DFT results

DFT (PBE) predicts that a two-dimensional (2D) nanosheet of HfPt₂SSe₅ (+2% uniaxial strain along the shortest lattice vector) (remark: doubtful) has an EA of 4.75 eV.